| crystal | system | functional | remark | Ru 3d5/2 core-level binding energy (CLBE, Fermi-level reference, aligned to one measured peak) [eV] | binding energy offset of the ruthenium 3d5/2 photoemission peak from the substrate's own peak [eV] |
|---|---|---|---|---|---|
| Ru(0001), with a quarter layer of O in hcp hollows (2×2) | surface Ru atom (bonded to H, O and 9 Ru; 1.1 Å below the adsorbate-free surface's top heavy atom; one of 2 alike) beside the adsorbed product of the step N2H4 → NHNH2* + H* (N2H4 dissociates at a bond to H), coverage 0.99 per nm² | PBEsol ΔSCF on r2SCAN+rVV10 geometries | the product may have lower forms | 280.05 | 0.06 |